DFT results

formula, space group, system, theory, remark, result
Sr6Sn2NF, Fm-3m, -, r2SCAN+rVV10, -, rigidity modulus 35 GPa; E 83 GPa
Mg2HgCdSe4, I-42m, -, r2SCAN+rVV10, -, "phonon thermal conductivity κph in the direction where it is highest, from the Boltzmann equation with r2SCAN at 300 K 2.21 W m⁻¹ K⁻¹"
(02-21)-oriented Pb4Zr3TiO12 surface, R3m, -, r²SCAN, perhaps lowered by a distortion, specific surface energy 0.93 J/m²
Ga5As5H5I2BrCl2, P3m1, "gap: HSE06, wavelength: 589, thickness: 500", "r2SCAN with spin-orbit coupling, by independent particles and with the shift to HSE06's gap, where absorption reaches 1 per μm", 0.66 eV above the gap, photon energy at which the absorption coefficient reaches 1 μm⁻¹ with spin-orbit coupling 1.59 eV